crystal & space group & system & theory & remark & result \\
\hline
Ni atom at an interstitial site inside a suspended 1T-SnS2 monolayer & - & - & dielectric-dependent range-separated hybrid r2SCAN & the same atoms are lower as another defect; a charge between them is left out, and may be lower; such values missed their lab check & (2+/0) transition level above the valence band 1.14 eV; (2+/0) transition level below the conduction band 2.44 eV; charge-state transition energy E(+2/0) on the absolute vacuum scale -6.88 eV \\
wurtzite AlN with Sb on 4.17% of the cation sites & - & stress-free, one quasi-random Al46Sb2N48 cell & r2SCAN+rVV10 & not checked against measurements & lattice parameter a 3.119 angstrom; c-axis length 5.048 angstrom \\
hydroxylated anatase TiO2(001) surface (4.7 terminal OH/nm²) & - & N atom (in C8H25HfN4; bonded to H, 2 C and Hf) of reacted Hf(NMe2)4 (turned into C8H25HfN4 (with H from the slab, on O and Ti)), surface coverage 0.78 nm⁻² & r2SCAN ΔSCF on r2SCAN+rVV10 geometries & not checked against measurements; the real surface's full reconstruction is left out; other products may be lower & N 1s core-level shift with respect to N bound to 2 C and Hf in gas-phase Hf(NMe2)4 2.15 eV; initial-state component of the N 1s XPS chemical shift with respect to N bonded to 2 C and Hf in gaseous tetrakis(dimethylamido)hafnium 2.62 eV; ΔBE_final-state(N 1s) vs. N bonded to 2 C and Hf in Hf(NMe2)4(g) -0.47 eV \\
bare β-Si3N4(0001) & - & C atom (in C2H3O; bonded to 3 H and C) of reacted acetic acid (split into C2H3O (on N and Si) and OH (on Si)), coverage 0.67 per nm² & r2SCAN+rVV10 & the surface is metastable, as it has a lower form; other products may be lower & smallest bonded C–H distance 1.08 angstrom; longest C–H bond 1.09 angstrom; interatomic distance between bonded C atoms 1.48 angstrom; vertical distance above the highest heavy atom of the adsorbate-free surface 2.2 angstrom \\
SiO2/Si(001) (model 3) & - & O atom (bonded to 2 Si at 1.59 to 1.65 Å with an angle of 164°; 1.6 Å from the defect's centre; 0.3 Å into the amorphous SiO2 from the interface) at a Si dangling bond (backed by two Si and one O) (charge +1; 1.0 Å into the Si from the interface) in a stack & DFT-HSE06 & one small model of the interface & O IAO charge (ground state) -0.86 e \\
4H-silicon carbide & - & Ti substitutional on Si (TiSi), 4H polytype, charge -1, spin 1/2, on the quasi-cubic site of Si, about C1 symmetry, nucleus: C with 3 Si at 1.84 to 1.85 Å and 1 Ti at 2.12 Å, 2.12 Å from the atom with the most spin & DFT-HSE06 & not fully relaxed; sensitive to the k-mesh & isotropic ¹³C hyperfine coupling constant -14.0 MHz; dipolar ¹³C hyperfine coupling constant T (A∥ = a_iso + 2T) -0.84 MHz; Voronoi spin population of the atom 0.016 electrons; spin-up minus spin-down s occupation in the atom's PAW sphere -0.002 electrons; atomic p spin population ρ_p (PAW sphere) -0.008 electrons \\
Ge-substituted beta-Ga2O3 (C2/m, Ga-site fraction 1.67%, dopant concentration 6.3×10²⁰ cm⁻³) & - & ordered array of neutral impurities, 4 nearest-neighbor O, pure host's r2SCAN lattice, local symmetry C_s, spin-orbit coupling neglected & LAK on r2SCAN geometries & not checked against measurements; another form is close in energy, and other methods may prefer it & height of the Fermi level above the conduction band bottom 0.814 eV \\
CN adsorbed on Si-terminated tetragonal MoSi2(112) & - & - & rev-vdW-DF2 & this method missed its lab check & formation energy relative to CH4(g), NH3(g) and H2(g) 2.31 eV \\
the gas-phase dissociation NiHCl → NiH + Cl & - & - & ωB97M-V//ωB97X-D3(BJ) & not checked against measurements & bond dissociation energy D_0 3.38 eV \\
In-Zn-O in the amorphous phase (In:Zn at. ratio 1:1) & - & O atom (bonded to 2 In and 2 Zn at 1.95 to 2.19 Å), melt-quench model no. 4, without defects & r2SCAN with semicore states & such values missed their lab check; a learned potential made the glass & ¹⁷O QCC (C_Q) -2.75 MHz \\
tellurium-I & - & Sb substitutional (SbTe) & DD-RSH-CAM & this method missed its lab check & max. stable charge state q 0.00 e; lowest value of q among the stable charge states -1 e \\
bare ruthenium(0001) & - & reaction TiCl4 → TiCl3* + Cl* at a full inhibitor layer of acetylacetone (enol) (bound by Hacac → C5H7O2* + ½ H2; 2.5 per nm²), less one molecule per cell,, 1.57 nm² supercell, gas pressure 10 Pa & transition-state theory on r2SCAN+rVV10 & not checked against measurements; from a constrained structure, not a true saddle; other bonds change too; with estimated vibrations & log k_b (base 10, backward reaction, s⁻¹) at 250 °C 12.2; log10 of the reaction probability at 250 °C 0.0 \\
amorphous In2O3 (a-In2O3) & - & O atom (bonded to 4 In; 2.56 Å from the defect) at an O vacancy holding two H (charge +2; as one H on metal and a hydroxyl; the missing O was bonded to 4 In; nearest metals In at 2.1 Å, In at 2.5 Å, In at 2.8 Å, In at 2.9 Å and In at 3.5 Å) & DFT-r2SCAN & not checked against measurements; a learned potential made the glass; without the cell's charged background, about 0.2 eV higher per unit of positive charge; with the core hole its sign may differ & initial-state O 1s core-level binding energy shift relative to the O average in the defect-free film 0.39 eV; ΔE_B(O 1s, initial state) with respect to the same site in the defect-free cell 0.32 eV \\
AlZr3 & No. 221 & Zr excess of 0.2 at.% & PBEsol + dilute-defect thermodynamics & the same calculation in r2SCAN missed its lab check on diffusion in compounds; a lower path may exist & Q_2V,eff at 300 °C (E_f,2V + E_m,2V) 5.52 eV \\
F atom transfer from adsorbed SiFI3 to the Si-terminated Mo3Si(110) surface, leaving SiI3* & - & - & r2SCAN+rVV10//rev-vdW-DF2 & not checked against measurements & ΔE of reaction with adsorbates at infinite separation 0.04 eV \\
rhodium silicide & No. 62 & B interstitial (B_{i}), most stable site, B taken from α-rhombohedral B & RPBE on rescaled r2SCAN geometries & not checked against measurements & E_sol (no ZPE) 1.35 eV \\